DFT results

Calculations on non-crystalline AsSbSe (atomic ratio As:Sb:Se = 35:24:41) with r²SCAN with HSE06's shift (remark: a learned potential made the glass; this method failed a lab check: Tauc gap, between like materials) yield a calculated Tauc gap of 1.12 eV.
Calculations on amorphous Zn53Sn39Zr8 oxide with r²SCAN+rVV10 (remark: a learned potential made the glass) yield a density of 6.093 g/cm³, a Young's modulus of 118 GPa, a mean coordination of the cations of 5.13, a mean bond length of 2.046 Å and a formation energy of -1.86 eV/atom.
With r²SCAN+rVV10, we obtain for non-crystalline Al–La–Hf–O (14.1 at.% Al, 14.1 at.% La, 9.9 at.% Hf and 62 at.% O) (remark: a learned potential made the glass) a density of 6.183 g/cm³, a Young's modulus of 109 GPa, a mean coordination of the cations of 5.80, a mean bond length of 2.192 Å and a formation energy of -3.58 eV/atom.
Calculations on non-crystalline Zn–Sn–Si–O (23.5 at.% Zn, 10.3 at.% Sn, 7.4 at.% Si and 58.8 at.% O) with r²SCAN (remark: a learned potential made the glass) yield a static dielectric constant of 11.8.
With HSE, we obtain for non-crystalline As₃Te₂ (remark: a learned potential made the glass) a calculated gap without tail states of 1.34 eV.
Calculations on non-crystalline GeSbSeS (atomic ratio Ge:Sb:Se:S = 14:25:26.8:34.2) with r²SCAN+D3 (remark: a learned potential made the glass) yield a calculated gap without tail states of 1.87 eV.
Calculations on non-crystalline In–Hf–Ga–Sn–O (11.3 at.% In, 10.6 at.% Hf, 7.7 at.% Ga, 6.9 at.% Sn and 63.5 at.% O) with r²SCAN with HSE06's shift (remark: a learned potential made the glass) yield a refractive index at 633 nm of 2.026.
With r²SCAN+rVV10, we obtain for non-crystalline Si–B–La–O–N (24.7 at.% Si, 10.3 at.% B, 3 at.% La, 47.1 at.% O and 14.9 at.% N) (remark: a learned potential made the glass) a density of 2.822 g/cm³, a Young's modulus of 90.4 GPa, a mean coordination of the cations of 3.91, a mean bond length of 1.722 Å and a formation energy of -2.42 eV/atom.
Calculations on amorphous Ge26Sn8Se45Te21 with r²SCAN with HSE06's shift (remark: a learned potential made the glass; this method failed a lab check: Tauc gap, between like materials) yield a calculated Tauc gap of 0.736 eV.
Calculations on non-crystalline Si–Al–O (19.8 at.% Si, 16.2 at.% Al and 64 at.% O) with HSE (remark: a learned potential made the glass) yield a calculated gap with tail states of 5.80 eV.
With r²SCAN+rVV10, we obtain for non-crystalline Hf–Al–Zr–O–N (16.6 at.% Hf, 14.3 at.% Al, 7.7 at.% Zr, 43.5 at.% O and 17.8 at.% N) (remark: a learned potential made the glass) a density of 6.834 g/cm³, a Young's modulus of 158 GPa, a mean coordination of the cations of 5.45, a mean bond length of 2.044 Å and a formation energy of -2.92 eV/atom.
Calculations on non-crystalline Si–Ta–La–O (21.4 at.% Si, 6.9 at.% Ta, 4.6 at.% La and 67.1 at.% O) with HSE (remark: a learned potential made the glass) yield a calculated gap with tail states of 5.22 eV.
Calculations on non-crystalline Si:H (66 at.% Si and 34 at.% H, 2.067 g/cm3) with r²SCAN with HSE06's shift (remark: a learned potential made the glass; this method failed a lab check: refractive index) yield a refractive index at 633 nm of 3.607.
Calculations on non-crystalline GeAsTe (atomic ratio Ge:As:Te = 39:22:39) with r²SCAN with HSE06's shift (remark: a learned potential made the glass; this method failed a lab check: Tauc gap, between like materials) yield a calculated Tauc gap of 0.346 eV.
With r²SCAN, we obtain for non-crystalline Si–La–Al–O (23.3 at.% Si, 8.5 at.% La, 3.5 at.% Al and 64.7 at.% O) (remark: a learned potential made the glass) a static dielectric constant of 7.93.
Calculations on non-crystalline Nb–Ta–Te–O (10 at.% Nb, 2.2 at.% Ta, 19.1 at.% Te and 68.7 at.% O) with r²SCAN with HSE06's shift (remark: a learned potential made the glass) yield a calculated Tauc gap of 3.66 eV and a refractive index at 633 nm of 2.190.
Calculations on non-crystalline Sn–Si–Ga–O (22.3 at.% Sn, 8.8 at.% Si, 2.7 at.% Ga and 66.2 at.% O) with r²SCAN with HSE06's shift (remark: a learned potential made the glass) yield a calculated Tauc gap of 2.83 eV and a refractive index at 633 nm of 1.908.
With a learned potential, we obtain for non-crystalline Si–La–Al–O (16.2 at.% Si, 13.2 at.% La, 7.4 at.% Al and 63.2 at.% O) a density of 4.016 g/cm³, a number density of 69.05 atoms/nm³ and a mean coordination of the cations of 5.192.
With r²SCAN+rVV10, we obtain for amorphous Si46Ta31Hf23 oxide (remark: a learned potential made the glass) a density of 5.423 g/cm³, a Young's modulus of 83.7 GPa, a mean coordination of the cations of 4.92, a mean bond length of 1.862 Å and a formation energy of -3.12 eV/atom.
With r²SCAN+rVV10, we obtain for non-crystalline La–Si–Hf–O (17 at.% La, 11.6 at.% Si, 7.6 at.% Hf and 63.8 at.% O) (remark: a learned potential made the glass) a density of 5.853 g/cm³, a Young's modulus of 92.8 GPa, a mean coordination of the cations of 6.00, a mean bond length of 2.243 Å and a formation energy of -3.56 eV/atom.
With r²SCAN, we obtain for non-crystalline Ga–Zn–W–O (20.8 at.% Ga, 13 at.% Zn, 5.5 at.% W and 60.7 at.% O) (remark: a learned potential made the glass) a static dielectric constant of 11.9.
Calculations on non-crystalline Ga₃GeTe₆ with r²SCAN with HSE06's shift (remark: a learned potential made the glass; this method failed a lab check: Tauc gap, between like materials) yield a calculated Tauc gap of 0.790 eV.
With r²SCAN with HSE06's shift, we obtain for non-crystalline Hf–Al–Ta–O (18.3 at.% Hf, 14.1 at.% Al, 2.8 at.% Ta and 64.8 at.% O) (remark: a learned potential made the glass) a calculated Tauc gap of 5.27 eV and a refractive index at 633 nm of 1.969.
Calculations on non-crystalline Hf–Ta–Ti–Nb–O (15.4 at.% Hf, 7.8 at.% Ta, 4.4 at.% Ti, 3.8 at.% Nb and 68.6 at.% O) with r²SCAN with HSE06's shift (remark: a learned potential made the glass) yield a calculated Tauc gap of 4.41 eV and a refractive index at 633 nm of 2.143.